Computed values

ZrNbO4 (C2/m); LDA (remark: doubtful: it includes the strain energy of another functional's geometry); E_f: -3.22 eV atom⁻¹
In3NAsSb (Cm, monoclinic); r2SCAN+SOC (remark: doubtful: it includes the strain energy of another functional's geometry); E_f: -0.09 eV atom⁻¹
Ti2Sn2SSe7 (Cm, monoclinic); r2SCAN (remark: doubtful: it includes the strain energy of another functional's geometry); E_f: -0.82 eV atom⁻¹
V2CAs2 (R-3m, rhombohedral), two-dimensional crystal, number of layers: 1; vdW-DF-cx (remark: doubtful: it includes the strain energy of another functional's geometry); E_f: -0.38 eV atom⁻¹
MgCdSeTe (I2_12_12_1, orthorhombic); TPSS; E_f: -0.80 eV atom⁻¹
Ag4TeSe3S2 (Cm, monoclinic); PBEsol; E_f: -0.04 eV atom⁻¹
Ba2SrO3 (Immm, orthorhombic); MACE-MPA-0 (machine-learned potential); E_f: -2.66 eV atom⁻¹
ScFeO3 (Pnma); PBEsol (remark: doubtful); E_f: -2.44 eV atom⁻¹
Ca2LaYIr2Zn2 (C2, monoclinic); r2SCAN+SOC (remark: doubtful: it includes the strain energy of another functional's geometry); E_f: -0.52 eV atom⁻¹
Rb2PdH4 (I4/mmm); AM05; E_f: -0.26 eV atom⁻¹
YbAl2Ge2 (P-3m1, trigonal); r2SCAN (remark: doubtful); E_f: -0.50 eV atom⁻¹
AlGa2S3 (Cm); r2SCAN+D3(BJ); E_f: -0.88 eV atom⁻¹
Ti3CN2 (Cmcm, orthorhombic); MACE-MPA-0 (machine-learned potential); E_f: -1.53 eV atom⁻¹
Co2Pt3Cu7 (Cmmm, orthorhombic); r2SCAN+rVV10 (remark: doubtful: it includes the strain energy of another functional's geometry); E_f: -0.06 eV atom⁻¹
Sc5BiSe4 (Immm); PBEsol; E_f: -1.46 eV atom⁻¹
Mo6MnFeAl4C4 (Cm); PBEsol; E_f: -0.21 eV atom⁻¹
Al2Mo5 (R-3m, rhombohedral); PET-OMat-S (machine-learned potential); E_f: -0.08 eV atom⁻¹
Cu5P2 (Ibam, orthorhombic); HSE06 (remark: doubtful: it includes the strain energy of another functional's geometry); E_f: -0.08 eV atom⁻¹
ScInSe2 (R-3m, rhombohedral); HSE06; E_f: -1.35 eV atom⁻¹
ZrRuAl (Cmcm, orthorhombic); optPBE-vdW (remark: doubtful: it includes the strain energy of another functional's geometry); E_f: -0.64 eV atom⁻¹
NbRuAl2 (P4/mmm, tetragonal); LAK; E_f: -0.61 eV atom⁻¹
Ba4Pd8As4Bi3Sb (Amm2, orthorhombic); PET-OMat-S (machine-learned potential); E_f: -0.70 eV atom⁻¹
Ca2CdSb2 (Pnma, orthorhombic); SG4 (remark: doubtful: it includes the strain energy of another functional's geometry); E_f: -0.77 eV atom⁻¹
HfPo (P6_3/mmc, hexagonal); r2SCAN+SOC (remark: doubtful: it includes the strain energy of another functional's geometry); E_f: -0.05 eV atom⁻¹
HfTiN (P3m1, trigonal); SOGGA (remark: doubtful: it includes the strain energy of another functional's geometry); E_f: -1.37 eV atom⁻¹
MgGaAlSe2STe (P1, triclinic); PBEsol; E_f: -0.80 eV atom⁻¹
Mg5STe4 (I-4m2, tetragonal); PET-MAD-S 1.6+D3(BJ) (machine-learned potential); E_f: -1.17 eV atom⁻¹
cesium nonachlorodibismuthate (P321, trigonal); PBEsol; E_f: -1.55 eV atom⁻¹
TiNi3Si4 (Pmc21); PET-OMat-S (machine-learned potential); E_f: -0.46 eV atom⁻¹
HfSi2O6 (C2/c, monoclinic); SevenNet-0 (machine-learned potential); E_f: -3.07 eV atom⁻¹
Mo2S3Te (Pmc21), sheet, 1 layer; LDA (remark: doubtful: it includes the strain energy of another functional's geometry); E_f: -0.79 eV atom⁻¹
Nb4Ru8Li3In (Pm-3m, cubic); revTPSS (remark: doubtful: it includes the strain energy of another functional's geometry); E_f: -0.02 eV atom⁻¹